Simulation summary

With LAK ΔSCF on r2SCAN geometries, we obtain for an N atom (bonded to 1 Al at 1.86 Å and 3 Ta at 2.11 to 2.34 Å; bonded to the added Al; in the electrode's outer plane) at Al on Ta's site (0.3 Å outside the electrode's outer plane) in a stack of monoclinic HfO2(001) between TaN(001) electrodes (remark: atoms' shifts narrowly missed their lab check; one small model of the interface; the stack has a lower, rebuilt form; includes a wider rearrangement of the stack) a N 1s core-level shift relative to the same atom in the defect-free structure of -0.70 eV.
Calculations on C_{Al}-F_{O} in corundum (aluminium oxide) (charge +3, spin 1/2, about C1 symmetry, nucleus: Al with 5 O at 1.80 to 1.92 Å, 1.9 Å from the atom with the most spin) with DD-PBE0 on HSE06 geometries (remark: the isotropic part lacks core polarization) yield a ²⁷Al isotropic hyperfine coupling constant of -18.4 MHz and a ²⁷Al anisotropic hyperfine constant b (A∥ = a + 2b) of 1.11 MHz.
With r2SCAN+rVV10 on r2SCAN geometries, we obtain for interstitial Ca in amorphous ZrO2 (charge state +2, EF at midgap, averaged over the lowest-energy site of each cell) (remark: not checked against measurements; a learned potential made the glass) an incorporation energy with respect to bulk Ca of -5.03 eV and a solution energy relative to a free calcium atom of -7.27 eV.
With RPBE//rev-vdW-DF2, we obtain for the reaction Hf(N(CH3)2)3(Cp)* → Hf(N(CH3)2)2(Cp)* + N(CH3)2* on Si-terminated HfSi(210) (axes b < c < a) (remark: DFT didn't follow the whole path) an apparent activation energy relative to the gas-phase reactant of 1.17 eV.
Calculations on Mg_{Al}-H_{i} in rhombohedral perovskite lanthanum aluminum oxide (charge state -2) with r²SCAN yield an O Bader charge averaged over 2 atoms located 1.8 Å from the center of the defect of -1.47 e, an O Bader charge averaged over 2 atoms located 2.3 Å from the center of the defect of -1.52 e, a La Bader charge averaged over 2 atoms located 2.5 Å from the center of the defect of 2.04 e, an O Bader charge averaged over 2 atoms located 2.9 Å from the center of the defect of -1.51 e, an Al Bader charge (one atom, 3.1 Å from the defect center) of 2.51 e and an Al Bader charge (one atom, 3.2 Å from the defect center) of 2.51 e.
With r²SCAN, we obtain for N_{O}-Sn_{In} in IGZO (space group No. 10) (cation-ordered cell, In site with 6 O neighbours (mean In–O 2.19 Å), O site with 1 Ga + 3 In neighbours (mean 2.15 Å), total moment 1 μB at q = +3 and 2 μB at q = +2, metastable configuration at q = +2) (remark: it has rearranged away from the named sites; one charge is never the lowest (negative U); the pair isn't bound at some charges) a generalised configuration coordinate offset ΔQ between the +3 and +2 charge states of 7.31 amu^½ Å and a largest single-atom relaxation between charge states +3 and +2 of 0.62 Å.
With r2SCAN with a full core hole, we obtain for an O atom (neighbours Ga at 1.85 Å (which has 4 O), In at 2.06 Å (4 O), Zn at 2.06 Å (4 O); 3.37 Å from the defect) at an O vacancy (charge +2; the missing O was bonded to 1 In, 1 Ga and 1 Zn; nearest metals Ga at 2.0 Å, Zn at 2.3 Å, In at 2.8 Å, Ga at 3.1 Å and Zn at 3.1 Å) in amorphous In-Ga-Zn oxide (In:Ga:Zn = 1:4:1) (1 eV broadening, energy scale calibrated to ZnO's measured peak) (remark: such values missed their lab check; a learned potential made the glass; includes a lasting rearrangement of the glass) an O K-edge XANES onset energy at σ = 0.25 Mb of 531.31 eV, an absorption-weighted mean photon energy ⟨E⟩ at the O K edge from 528 to 548 eV of 538.40 eV, an oxygen K-edge absorption peak energy (1st of 4 peaks) of 534.3 eV, a position of the 2nd of 4 oxygen K-edge absorption peaks of 536.7 eV, an O K-edge absorption peak energy (3rd of 4 peaks) of 538.4 eV and an oxygen K-edge absorption peak energy (4th of 4 peaks) of 542.1 eV.
With r2SCAN on HSE06 geometries, we obtain for Sb_{Hf} in zircon-type hafnium orthosilicate (charge 0, spin 1/2, about D2d symmetry, nucleus: O with 1 Si at 1.62 Å and 2 Hf at 2.11 to 2.27 Å, 4.54 Å from the atom with the most spin, mean of 4 alike) (remark: this charge is never the stable one; the sign means little, as η is near 1) a ¹⁷O nuclear quadrupole coupling e²Qq/h of -2.70 MHz.
With r2SCAN on r2SCAN+rVV10 geometries, we obtain for the reaction Si-O + H2 → Si-H + H-O of one molecule with one Si-O bond in borosilicate glass with four B to 15 Si (modelled as Si30B8O72) (at one 1.62 Å bond picked for a low transition state, with the attacked Si bonded to 4 O, and the leaving O to 1 B and 1 Si at an angle of 136° to the bond) (remark: barely checked against measurements; the glass is a bond-switching model; probably about 0.2 eV too low, to judge by coupled cluster on molecules) a saddle-point energy (isolated molecule + pristine glass taken as zero) of 2.37 eV and a barrier to reaction from the molecule's energetically most favourable state beside the bond of 2.40 eV.
Calculations on Ta–O bond cleavage in TaO(OH)2-OTaO(OH)2 (a cluster model of Ta2O5) by HF in aqueous solution (with 4 extra explicit water molecules and 1 M etchant, route where the new group first attaches to the metal) with LC-ωPBE-D3(BJ)/SMD//B3LYP-D4 (remark: this method missed its lab check; the vibrations don't confirm a saddle; includes the metal's uptake of water; the metal may hold too few waters; forms with a further bridge, which can be much lower, were left out) yield a Gibbs free energy change from the isolated reactants to transition state 3 (tantalum–oxygen bond scission) at 25 °C of -69.2 kJ mol⁻¹.
Calculations on K_{Al} in Al7 N8 Sc1 (space group No. 8) (alloy with ordered site occupancy, 2a crystallographic site with 4 adjacent nitrogen atoms, 1.91 Å away on average) with HSE06 yield a nearest-neighbour K–N distance, charge state +2 of 2.36 Å, an off-center displacement of K (charge state +2) of 0.06 Å, a nearest-neighbour K–N distance, charge state +1 of 2.36 Å, an off-center displacement of K (charge state +1) of 0.05 Å, a nearest-neighbour K–N distance, charge state 0 of 2.35 Å and an off-center displacement of K (charge state 0) of 0.18 Å.
Calculations on the reaction N(surface) + 3 HBr(g) → 3 Br(surface) + NH3(g) on initially adsorbate-free β-Si3N4(0001) surface in a rearranged configuration, with N atoms replaced at an areal density of 2.0 nm⁻², each by 3 Br (simulation cell with a 1.50 nm² cross-section parallel to the surface) with r2SCAN+rVV10 (remark: not checked against measurements; a rebuilt layer, which a real surface needn't reach; its edge-sharing tetrahedra may be unusually reactive) yield an average reaction energy from zero to this coverage of -7.42 eV and a mean ΔE_rxn from 1.3 nm⁻² up to this coverage of -7.92 eV.
With r2SCAN with semicore states, we obtain for a Ga atom (bonded to 4 O at 1.83 to 1.90 Å) in amorphous In-Ga-O with In:Ga = 1:5 (defect-free, melt-quenched sample 6) (remark: such values missed their lab check; a learned potential made the glass) a ⁷¹Ga quadrupole coupling constant (C_Q) of 16.4 MHz.
With B3LYP-D4/C-PCM, we obtain for the first transition state in the aqueous oxidation of the Si-Si bond of SiH2(SiH3)-SiH3 (a cluster model of silicon) by HO2⁻ (4 further explicit waters, etchant at 1 mol/L, multistep oxidation; at this point: Si-O forms) an internuclear distance of the scissile Si–Si bond to the leaving group of 2.339 Å and a magnitude of the imaginary wavenumber of 46 1/cm.
With optB88-vdW//rev-vdW-DF2, we obtain for Pt(CH3)3Cp adsorbed on Pt(111) (remark: the same calculation in rev-vdW-DF2 missed its lab check on binding energies) an adsorption free energy in the harmonic approximation at 200 °C and 10 Pa of 0.11 eV, an adsorption free energy in the harmonic approximation at 300 °C and 10 Pa of 0.40 eV and an adsorption free energy in the harmonic approximation at 400 °C and 10 Pa of 0.68 eV.
With CCSD(T)//ωB97X-D3(BJ), we obtain for gaseous AsCl2(OtBu) (name: (tert-butoxy)dichloroarsine) (remark: not checked against measurements) a vertical ionization potential of 10.25 eV, an EA_ad of 1.39 eV and an anion vertical detachment energy of 3.33 eV.